Compound  Symmetry  Case  Method  Remark  Result  expt.
MgNiN  P4/mmm  (110) surface, 6.6 Å film  DFT-r2SCAN  doubtful  magnetization M 0.23 μB per atom  -
orthorhombic B3Si  Imma, #74  N(B) (site 4 of 4), 1 out of 24  DFT-r2SCAN  -  substitutional energy 3.33 eV  -
cubic ordered Mg0.5Zn0.5Sc(1 1 0)  Fm-3m, #225  t_film = 7.3 Å  DFT-r2SCAN  -  average DOS within approximately ±0.2 eV of the Fermi level 1.198 states/eV per atom  -
cubic FeLaO6Sr2  Fm-3m, #225  -  DFT-PBEsol  not the ground state; doubtful  harmonic mean of the directional hole effective masses 1.771 m₀  -
La5PtZn4  P4/mmm  -  optB88-vdW  -  calculated bandgap energy 0.00 eV  -
orthorhombic GeRhTe  Pbca, #61  -  HISS  -  calculated bandgap energy 0.88 eV  -
orthorhombic BaCuGa2(0 0 1)  Cmcm, #63  t_film = 7.1 Å  r²SCAN+D3(BJ)-ATM  -  E_surf 1.06 J m-2  -
CaLaCuGa  F-43m  -  rMS-RPBEl  -  average DOS within approximately ±0.2 eV of the Fermi level 0.662 states/eV per atom; mean Fermi velocity ⟨vF⟩ 4.521 10⁵ m/s  -
tetragonal CrMoV2  P4/mmm, #123  -  r²SCAN+rVV10  -  mean atomic volume 13.1 Å3/atom  -
monoclinic Al5NiTi  Cm, #8  -  DFT-PBEsol  -  average DOS within approximately ±0.4 eV of the Fermi level 0.531 states/eV per atom  -
MnP-type FeAs  Pnma  (001) surface, 5.9 Å film  PBEsol+SOC  not the ground state  average DOS within approximately ±0.2 eV of the Fermi level 1.092 states/eV per atom; maximum atom-resolved spin moment 1.918 Bohr magnetons; maximum absolute site-resolved orbital moment m_orb 0.093 Bohr magnetons  -
tetragonal AgMg5Rh  P4/mmm, #123  Vac(Mg)⁰ (11-fold site), 28-atom supercell, referenced to the pure elements  DFT-r2SCAN  -  E_f 0.55 eV  -
monoclinic BaCaGeS4  P21/m, #11  Ge(Ca)⁰, 56-atom supercell, referenced to the pure elements  PET-OMAD-S (machine-learned potential)  -  E_f 4.12 eV  -
tetragonal AgCa3Mg2(1 1 0)  P4/mmm, #123  t_film = 10.5 Å  DFT-PBEsol  -  E_vac − EF 3.00 eV  -
L12 MnPd3  Pm-3m  neutral Mn vacancy, 32-atom cell  DFT-HSE06  -  average DOS within approximately ±0.4 eV of the Fermi level 0.424 states/eV per atom; near-EF spin polarization -47.63 %; net spin magnetic moment per cell 37.78 Bohr magnetons; maximum atom-resolved spin moment 4.480 Bohr magnetons  -
monoclinic Al2CaMg2Tl4  C2/m, #12  -  DFT-r2SCAN  doubtful: the cell and its end members may not have kept one structure  ΔE_mix vs. C2/m Ca3Tl4Al2 and C2/m Mg3Tl4Al2 2.062 meV atom⁻¹  -
HfPd9Zn2  P4/mmm  Au substituting for Pd (site 3 of 4), 1 in 18  DFT-PBEsol  -  substitutional energy -0.12 eV  -
Fe  Fm-3m  -  rMS-RPBEl  doubtful  maximum atom-resolved spin moment 2.734 Bohr magnetons  Fe (γ, Fm-3m): ordered moment = 0.7 μB (for Fe, neutron diffraction)
Sc6Ru5Ge  Immm  (001) surface, 20.2 Å film  DFT-r2SCAN  -  nearest-neighbor distance averaged over all atoms 2.736 angstrom; distance between the top and bottom atomic planes of the slab 18.24 angstrom; minimum atomic pair distance r_min 2.658 angstrom  -
orthorhombic N2Ru  Pnnm, #58  Bi(Ru), 1 out of 8  DFT-PBEsol  -  average DOS within approximately ±0.4 eV of the Fermi level 0.394 states/eV per atom  -
Na2TlFeO4  P2/m  Hf substituting for Tl, 1 in 4  DFT-r2SCAN  doubtful  change in cell volume per atom -0.618 %  -
monoclinic Br2CsIn  C2/c, #15  -  DFT-HSE06  doubtful: it relaxed to a cell whose proportions differ from the given one's by over 8%  formation energy from the elements -1.36 eV atom⁻¹  -
Ag4In  R-3m  -  DFT-r2SCAN  -  a-axis lattice constant 3.014 angstrom; lattice parameter c 35.46 angstrom; density ρ 9.756 g cm⁻³; nearest-neighbor distance averaged over all atoms 2.903 angstrom; minimum atomic pair distance r_min 2.875 angstrom  -
Nb2Ru  I4/mmm  neutral Ru vacancy, 27-atom cell, Ru-rich  PET-MAD-S 1.6 (machine-learned potential)  -  E_f 2.20 eV  -
monoclinic In5Sn6(1 1 0)  C2/m, #12  t_film = 10.8 Å  DFT (LDA)  -  E_vac − EF 4.30 eV  -
tetragonal AgCuIn2S4  I-42m, #121  -  DFT-r2SCAN  -  a-axis lattice constant 5.679 angstrom; lattice parameter c 11.29 angstrom; density ρ 4.828 g cm⁻³; nearest-neighbor distance averaged over all atoms 2.379 angstrom; average distance from S to its 4 nearest neighbors 2.458 angstrom  -
monoclinic BrRhTe  P21/m, #11  sheet, layer count 1  HSE06+D3  -  ionization potential (IP) 6.45 eV  -
tetragonal Pd5V4(0 0 1)  I4/mmm, #139  t_film = 5.5 Å  DFT-HSE06  -  calculated bandgap energy 0.00 eV  -
orthorhombic MoNNa5O4  Cmcm, #63  Ge(N), 1 out of 4  DFT (LDA)  doubtful: the moment doesn't fit the electron count, so bands are partly filled on this k-mesh  net spin magnetic moment per cell 0.895 Bohr magnetons; maximum atom-resolved spin moment 0.563 Bohr magnetons  -
orthorhombic Ca3InN3  Cmcm, #63  -  DFT-HSE06  -  calculated minimum direct band gap 0.964 eV  -
tetragonal Ag2Pd(0 0 1)  I4/mmm, #139  t_film = 5.9 Å  EAM (force field)  -  E_surf 0.88 J m-2  -
orthorhombic Ge3NiPt2Ti3(0 1 0)  Imm2, #44  t_film = 12.3 Å  DFT-PBEsol  -  E_surf 2.13 J m-2  -